Computed values

crystal, space group, case, functional, remark, result
ZnWO₄(001) surface, P2₁/c, 5.1 Å slab, GGA-PBEsol, -, surface energy per unit area 0.77 J m⁻²
Cd4OF6, P42/nmc, "neutral F vacancy (site 1 of 2), 44-atom cell, from the pure elements", SevenNet-0+D3(BJ) (machine-learned potential), -, formation energy E_f 3.13 eV
La₂AsTe, R3̄m, "Hᵢ⁰ center, 28-atom supercell", GGA-PBEsol, -, electronic density of states near the Fermi level (within about 0.4 eV) 0.379 states/eV per atom
MnSn₄Te₅(110) surface, I4, 13.8 Å slab, r²SCAN+rVV10, not the ground state, calculated energy gap 0.59 eV
TaNbMoRh, F4̄3m, -, rev-vdW-DF2, -, electronic density of states near the Fermi level (within about 0.4 eV) 0.919 states/eV per atom
CaCu4In, F-43m, -, r²SCAN, -, electronic density of states near the Fermi level (within about 0.4 eV) 0.414 states/eV per atom
U₂N₂Te(101) surface, I4/mmm, 3.7 Å slab, HSE, doubtful, calculated energy gap 1.23 eV
Cs₂InCl₅, I4mm, "V(Cs)⁰ center, 32-atom supercell", r²SCAN, -, mean outward displacement of first-shell atoms from the defect site 0.108 Å; maximum change in position of a host atom 0.153 Å